| formula | symmetry | case | functional | result |
|---|---|---|---|---|
| BaBe2O3 | Fddd | - | r2SCAN+rVV10 | volume per atom 13.1 Å^3/atom |
| orthorhombic SnRh | Pnma, no. 62 | - | PBEsol | magnetic moment per atom 0.00 μB per atom |
| monoclinic Mo2LiNa3O8 | C2/c, no. 15 | - | r2SCAN | calculated electronic band gap 4.72 eV |
| Mo2O5Cl2 | P-1 | - | r2SCAN+U+rVV10 | formation energy from the elements -1.59 eV/atom |
| monoclinic LiAsSe2 | Cc, no. 9 | H_{i} | the study of a defect (r2SCAN+rVV10, against HSE06's band edges) | energy of formation of the defect with the Fermi energy at the gap centre, in the growth limit that favours it 1.06 eV |
| Si: silicon with 2 O and 1 Si added, structure 83f8b1 | - | - | PBEsol | total energy change from the initial state -0.35 eV |
| trigonal Be4TeSe3 | P3m1, no. 156 | - | vdW-DF-cx | volume per atom 18.5 Å^3/atom |
| In2O(PO4) | P-1 | - | HSE06 | calculated direct band gap 3.72 eV |